NbB2 in P6/mmm, Ge on Nb's site; DFT (r2SCAN) (remark: not checked against measurements; the ideal crystal is unstable in this method); heat of solution of germanium (references: bulk Ge and bulk Nb): 5.52 eV
TiC in Fm-3m, He trapped at a vacancy of C, 6 Ti and 12 C around He, counting the energy to form the vacancy, He dissolved from its own gas, removed C placed in a pure C reservoir; r²SCAN+rVV10 on rescaled r²SCAN geometries (remark: not checked against measurements); E_sol (no ZPE): 2.86 eV; solution energy including r2SCAN zero-point energy: 2.91 eV
RhAl in Pm-3m, Mn replacing Rh (Mn(Rh)); RPBE on r²SCAN geometries (remark: not checked against measurements); heat of solution of manganese (references: bulk Mn and bulk Rh): 1.56 eV
NbC in Fm-3m, Ni replacing Nb (Ni(Nb)); RPBE on r²SCAN geometries (remark: not checked against measurements; the ideal crystal is unstable in this method); heat of solution of nickel (references: bulk Ni and bulk Nb): 3.73 eV